DFT results

Calculations on Al(N(CH3)2)(CH3)2 adsorbed on Mo(321) with rev-vdW-DF2 (remark: some starts fell apart, so it may be short-lived) yield a nearest-neighbour Al_ads–Mo_surf distance of 2.78 angstrom, a nearest-neighbour C_ads–Mo_surf distance of 2.30 angstrom, a nearest-neighbour N_ads–Mo_surf distance of 2.15 angstrom, a largest Al-C bond length inside the adsorbate of 2.20 angstrom, an adsorbate Al–N bond length of 2.05 angstrom and a largest C-N bond length inside the adsorbate of 1.48 angstrom.